First-principles data

## Co2GeSi (space group P21), (001) surface, 13.4 Å film
MACE-MPA-0 (machine-learned potential) results
surface energy: 1.7 J/m²

## FeAl (space group Pm-3m), (110) surface, 10.3 Å film
PBEsol results
surface energy: 2.3 J/m²

## hexagonal Ti₃Sn(0001) surface, film 7.0 angstroms in thickness
RPBE results
remark: doubtful: it includes the strain energy of another functional's geometry
surface energy: 1.5 J/m²

## ScZnAlO4 (space group R3m), (11-20) surface, 4.8 Å film
MACE-MPA-0 (machine-learned potential) results
surface energy: 1.2 J/m²

## hcp Sc(0001) surface (space group P6₃/mmc), film 20.3 angstroms in thickness
PBE results
remark: doubtful: it includes the strain energy of another functional's geometry
surface energy: 1.3 J/m²

## ordered TaAs₀.₅P₀.₅(010) surface (space group Imm2), film 3.4 angstroms in thickness
SevenNet-l3i5 (machine-learned potential) results
surface energy: 1.6 J/m²

## rock-salt ZrN (space group Fm-3m), (001) surface, 6.8 Å film
PBE results
remark: doubtful: it includes the strain energy of another functional's geometry
surface energy: 1.3 J/m²

## ordered In₀.₈Al₀.₂P(100) surface (space group Imm2), film 6.2 angstroms in thickness
PBE+D3 results
remark: doubtful: it includes the strain energy of another functional's geometry
surface energy: 0.9 J/m²

## ε-HfH2 (space group I4/mmm), (100) surface, 3.5 Å film
r2SCAN results
remark: doubtful: it includes the strain energy of another functional's geometry
surface energy: 1.8 J/m²

## As2 Cr1 V1(010) surface (space group Pmc2₁), film 12.3 angstroms in thickness
MACE-MPA-0 (machine-learned potential) results
surface energy: 1.7 J/m²

## stishovite (SiO₂), (001) face, film 16.2 angstroms in thickness
PBE+D3(BJ) results
remark: doubtful: it includes the strain energy of another functional's geometry
surface energy: 3.0 J/m²
measured: SiO2 (phase not stated): mean surface energy = 0.3 J/m²

## ordered Hf₀.₅Ti₀.₅N(110) surface (space group P4/mmm), film 6.6 angstroms in thickness
LDA results
remark: doubtful: it includes the strain energy of another functional's geometry
surface energy: 1.8 J/m²

## L12 MnNi₃(111) surface, film 4.1 angstroms in thickness
PBE results
surface energy: 2.0 J/m²

## C1 N2 Nb1 Zr2(010) surface (space group Imm2), film 9.0 angstroms in thickness
LDA results
remark: doubtful: it includes the strain energy of another functional's geometry
surface energy: 1.8 J/m²

## rock-salt SrSe(110) surface (space group Fm-3m), film 11.0 angstroms in thickness
PBEsol results
surface energy: 0.8 J/m²

## GeSiO4 (space group Pmn21), (100) surface, 5.5 Å film
SevenNet-l3i5 (machine-learned potential) results
surface energy: 0.7 J/m²